Calculated properties

| Crystal | Symmetry | System | Theory | Remark | Result |
|---|---|---|---|---|---|
| a-HfO2-coated a-InGa3Zn2O8 | - | O atom (bonded to 1 H at 0.97 Å, 1 Ga at 1.91 Å and 1 Zn at 1.92 Å; bonded to the added H; 1.5 Å into the amorphous InGa3Zn2O8 from the interface) at Al on Ga's site with added H (charge +1; 1.4 Å into the amorphous InGa3Zn2O8 from the interface) in a stack | HSE06 ΔSCF | atoms' shifts narrowly missed their lab check; one small model of the interface | core-level O 1s binding-energy shift (relative to the same atom without the defect) 2.22 eV |
| monoclinic ZrO2 | P2_1/c, #14 | silver-on-zirconium substitution (Ag_Zr), charge -3, atom: O with 2 Zr at 1.95 to 2.05 Å and 1 Ag at 2.26 Å, 2.3 Å from the defect | PBEsol ΔSCF on r²SCAN geometries | such values missed their lab check | core-level O 1s binding-energy shift (relative to the same site in the perfect crystal) -1.02 eV; core-level O 1s binding-energy shift (relative to the mean over O's sites in the perfect crystal) -1.25 eV |
| low-cristobalite SiO2 (101) facet terminated by single silanols at 4.9/nm² | - | O atom (bonded to C and Zr; one of 4 alike) of intact adsorbed Zr(OiPr)4, coverage = 0.61/nm2 | r²SCAN ΔSCF on r²SCAN+rVV10 geometries | not checked against measurements; at best metastable, as a reacted form is lower | core-level O 1s binding-energy shift (relative to O bonded to C and Zr in gaseous Zr(OiPr)4) -0.16 eV; initial-state part of the O 1s shift (relative to O bonded to C and Zr in gaseous Zr(OiPr)4) 0.42 eV; final-state (screening) part of the O 1s shift (relative to O bonded to C and Zr in gaseous Zr(OiPr)4) -0.58 eV |
| SiO2 on InGaZnO4 (both amorphous, model 2) | - | O atom (bonded to 1 Zn at 2.03 Å and 2 In at 2.09 to 2.10 Å; 2.6 Å from the defect's centre; 3.1 Å into the amorphous InGaZnO4 from the interface) at a Ga vacancy with added H (charge 0; 1.3 Å into the amorphous InGaZnO4 from the interface) in a stack | r²SCAN ΔSCF on HSE06 geometries | atoms' shifts narrowly missed their lab check; one small model of the interface; includes a wider rearrangement of the stack; atoms move off their sites | core-level O 1s binding-energy shift (relative to the mean line inside the amorphous InGaZnO4 without the defect) -0.67 eV |